Computed values

CuTi2 (I4/mmm, tetragonal) / PBEsol (remark: without LO-TO splitting) / maximum zone-center phonon frequency (no LO-TO splitting) 295 cm^-1
SrO2 (Cmcm, orthorhombic), +1.5% uniaxial strain along [001] / PBEsol / static dielectric constant ε0 7.3
AuGe (P63/mmc, hexagonal) / vdW-DF3-opt1 / wavenumber of the lowest-lying optical phonon at the Brillouin zone centre (negative if imaginary) 40.90 cm^-1
anti-ThCr2Si2-type BiEr2O2 / r2SCAN / average volume per atom 20.4 Å³/atom
Th2NAsO (P3m1) / PET-MAD-S 1.6 (machine-learned potential) / average volume per atom 19.8 Å³/atom
Ti2SiGe (Cmmm, orthorhombic) / LDA (remark: doubtful) / average electron speed at the Fermi level 3.159 10⁵ m/s
Al5CoNbTi (P4/mmm, tetragonal) / PET-OMat-S (machine-learned potential) (remark: without LO-TO splitting) / maximum zone-center phonon frequency (no LO-TO splitting) 362 cm^-1
Zn4SSe2Te (R3m, rhombohedral) / r2SCAN / formation enthalpy -0.77 eV per atom
Nb4CP2N (P-3m1, trigonal) / PBEsol / mean density of states in a window of roughly ±0.2 eV centred on EF 0.444 states/eV per atom / Voigt–Reuss–Hill shear modulus 129.5 GPa / VRH-averaged elastic modulus E 329.5 GPa / second-order elastic constant C11 364.9 GPa / second-order elastic constant C12 134.1 GPa / second-order elastic constant C13 198.9 GPa
MgCaSi2N4 (I-4, tetragonal) / PBEsol / average volume per atom 11.2 Å³/atom
Ir7Ag (P4/mmm, tetragonal) / HSE12s+SOC / mean density of states in a window of roughly ±0.2 eV centred on EF 0.671 states/eV per atom
RhIr (Pmmn, orthorhombic) / r2SCAN / a-axis length 2.702 Å / cell length b 3.823 Å / length of lattice vector c 5.401 Å / density 17.57 g cm⁻³ / average nearest-neighbor distance ⟨dNN⟩ 2.687 Å
Ga2CuRh3 (P-3m1, trigonal) / PBEsol / second-order elastic constant C33 369.6 GPa / second-order elastic constant C44 79.49 GPa / ν_VRH 0.324 / longitudinal wave speed cL in a polycrystal 5.555 km/s / transverse wave speed cT in a polycrystalline solid 2.832 km/s / Debye temperature from elastic wave velocities 401.2 K
Hg2Cd2Mg2TeS5 (C2, monoclinic), -3% uniaxial strain along [010] / PBEsol (remark: without LO-TO splitting) / maximum zone-center phonon frequency (no LO-TO splitting) 336 cm^-1
Al3BAs3Sb (P3m1, trigonal) / HSE06 / second-order elastic constant C44 36.50 GPa / ν_VRH 0.268 / empirical Vickers hardness estimate 6.183 GPa / longitudinal wave speed cL in a polycrystal 5.598 km/s / transverse wave speed cT in a polycrystalline solid 3.152 km/s / Debye temperature from elastic wave velocities 372.2 K
CaGa2Te4 (Cccm) / PBEsol / average volume per atom 30.2 Å³/atom